Calculated properties

Q: What does r²SCAN give for MoN (space group P63/mmc) (+1.2% biaxial strain in the (11-20) plane)?
A: The density of states N(E) averaged over approximately EF ± 0.2 eV is 0.363 states/eV per atom, the E(ε) − E(0) is 6.920 meV atom⁻¹ and the mean in-plane stress (negative in compression) is 9.098 GPa.